Calculated properties

Q: What does r2SCAN+rVV10 give for InEt3 adsorbed on hydroxylated α-Al2O3(0001), with 15.3 bridging OH per nm² (coverage 0.73 per nm², intact)?
A: The length of the shortest adsorbate-to-surface In-O bond is 2.34 Å and the largest adsorption-induced change in In-C bond length is 0.038 Å.